formula  case  method  remark  Te 3d binding energy shift with respect to the pristine bulk [eV]
CdTe  Cd vacancy, charge -2, atom: Te with 3 Cd at 2.78 Å, 2.6 Å from the defect  HSE06 ΔSCF on r2SCAN geometries  such values missed their lab check, which had only other elements  -1.00